DFT results

Compound	Space group	Case	Functional	Result
ordered Mg₀.₈₇₅Cd₀.₀₆₂₅Zn₀.₀₆₂₅O	P4/mmm	-	HSE06	computed bandgap 4.6 eV
Mg₂Ag₅Sn₂	Amm2	-	r2SCAN	volume-normalised absorption cross-section of a small spherical particle in water over 400–700 nm 11 μm²/μm³; volume-normalised absorption cross-section of a small spherical particle in water over 700–1350 nm 3.6 μm²/μm³
Sc₂IrAu	P4/mmm	-	r2SCAN	incompressibility 140 GPa
Ba₃YbRu₂O₉	P6₃/mmc	99Ru Mössbauer parameters	r2SCAN	δIS (Ru, rel. to Ru metal) -0.07 mm/s; η of the EFG at Ru 0.00
Fe₃Ir	P2/m	-	r2SCAN	interband contribution to ε2 at 0.5 eV 68; interband contribution to ε2 at 0.75 eV 60; interband contribution to ε2 at 1 eV 42; interband contribution to ε2 at 1.25 eV 32; interband contribution to ε2 at 1.5 eV 30; interband contribution to ε2 at 2 eV 21
Li₃Tl₃VCl₈	R3̄m	-	r2SCAN+U+rVV10	V–Cl nearest-neighbor distance 2.52 Å; Li–Cl nearest-neighbor distance 2.57 Å; Tl–Cl nearest-neighbor distance 3.14 Å
MnV₂Se₂S₂	C2/m	-	r2SCAN	hole effective mass mh* at 3° from [001] 0.52 m_e; hole eff. mass (b direction) 1.6 m_e; m* of holes at 3° from the normal to (100) 1.6 m_e
HfTiCoRh	F4̄3m	-	r2SCAN	modulus of rigidity 67.5 GPa; modulus of elasticity 179 GPa; Poisson's coefficient ν 0.33; density ρ 10.4 g cm⁻³; bulk modulus 173 GPa; AU 0.00